First-principles data

Task: estimate the ωB97M-V//ωB97X-D3(BJ) result for the gas-phase dissociation MnCp(CO)2(NCMe)⁺ → Mn(CO)2(NCMe)⁺ (rearranged) + Cp (NCMe: acetonitrile) (remark: not checked against measurements; the double hybrid and the other functionals disagree).
Answer: 0 K dissociation energy 3.08 eV

Task: estimate the PBEsol on r2SCAN geometries result for a vanadium atom occupying an aluminum lattice site in cubic OsAl in Pm-3m, #221 (rich limits set by the pure elements or spontaneous vacancies, ignoring other compounds) (remark: not checked against measurements).
Answer: solution energy of V under Os-rich conditions, relative to bulk V -1.06 eV and solution energy of V under Al-rich conditions, relative to bulk V -0.35 eV